{"formula": "amorphous HfO2 with 6.7 OH per nm²", "case": "reaction [C4H4N]* + HfCl4 → Cl* + [C4H4N]HfCl3 at a full inhibitor layer of pyrrole (bound by pyrrole + OH* → C4H4N* + H2O; 3.3 per nm²), less one molecule per cell,, 1.19 nm² cell", "xc": "optB88-vdW//r2SCAN+rVV10", "remark": "not checked against measurements; from a constrained structure, not a true saddle; one patch of a glass that a learned potential made; the products lie above the transition state", "saddle-point energy relative to the isolated reactants [eV]": -0.87}
{"formula": "single aluminum atom substituted into the titanium lattice 2.2 Å beneath the (0001) face", "xc": "r2SCAN+rVV10 on rescaled rev-vdW-DF2 geometries", "remark": "the same calculation in rev-vdW-DF2 missed its lab check on pure metals; magnetic, but relaxed without spin", "formation energy of substitutional Al on the Ti site (referenced to the elemental solids) [eV]": -0.94, "segregation energy relative to the equivalent site 4.5 Å below the surface (negative if this site is favored) [eV]": 0.14}
{"formula": "Pca21-phase HfO2 with silicon on 6.25% of its cation sites and charge-uncompensated vacancies on 1.56% of its O sites", "case": "zero stress, single Hf30Si2O63 SQS, homogeneous polarization switching via Pbcm, O ions crossing the cation planes", "xc": "DFT-r2SCAN", "remark": "the same calculation in r2SCAN+rVV10 missed its lab check; real films switch at far lower fields", "ideal coercive field from the steepest point of the switching energy profile, forward [MV/cm]": 21.9, "intrinsic Ec from the steepest slope of the path (backward) [MV/cm]": 20.1}
{"formula": "wurtzite AlN", "case": "N on the Al site (N_Al), charge -2, spin 1, about Cs symmetry, nucleus: Al with 4 N at 1.88 to 1.90 Å, 5.41 Å from the atom with the most spin, mean of 2 alike", "xc": "PBEsol on HSE06 geometries", "remark": "the sign means little, as η is near 1", "²⁷Al quadrupolar coupling constant [MHz]": -2.44}